r2SCAN+SOC gives a neutral lithium interstitial in monoclinic Ga2NP in Cm (24-atom cell, from the pure elements) (remark: doubtful: it includes the strain energy of another functional's geometry) an energy of formation of 0.5 eV.
r2SCAN gives a neutral nickel-site vacancy (site 1 of 4) in tetragonal PtNi4CuAl6 in P4mm (24-atom cell, from the pure elements) an energy of formation of 1.2 eV.